Computed values

Formula, Case, Theory, Remark, Result
amorphous SiO2 with 4.1 OH per nm², "C atom (in C7H20NSi, which has no bond to the surface; bonded to 2 H, N and C; one of 2 alike) of reacted SiMe3(NEt2) (turned into C7H20NSi (with H from the slab, with no bond to the surface)), coverage 0.69 per nm²", r²SCAN+rVV10, "one small patch, and a learned potential made the glass; the surface is metastable, as it has a lower form; other products may be lower", internuclear distance of the carbon-hydrogen bond 1.09 angstrom; internuclear distance of the carbon-nitrogen bond 1.50 angstrom; C–C bond length 1.52 angstrom; vertical position with respect to the top non-H surface atom prior to adsorption 2.0 angstrom
ruthenium (0001) bearing a complete H adlayer in the fcc positions, "C atom (bonded to H and 2 N; C-N 1.33 to 1.35 Å) of intact adsorbed 1,2,4-triazole, coverage 0.99 per nm²", r²SCAN+rVV10, -, internuclear distance of the carbon-hydrogen bond 1.08 angstrom; vertical position with respect to the top non-H surface atom prior to adsorption 3.4 angstrom